Computed values

Zn5PtCa6 [Cmmm] was studied in r2SCAN, where its resistivity–mean free path product along the worst axis equals 14.6 ×10⁻¹⁶ Ω m².

Within r2SCAN, La8PtAu2 [C2/m] is found to have a resistivity–mean free path product along the worst axis of 34.4 ×10⁻¹⁶ Ω m².

Within r2SCAN, NiTi3C [Cmcm] is found to have a resistivity–mean free path product along the worst axis of 36.4 ×10⁻¹⁶ Ω m².

HgY5Se4 [I4/m] was studied in r2SCAN+rVV10, where its resistivity–mean free path product along the worst axis equals 38.1 ×10⁻¹⁶ Ω m².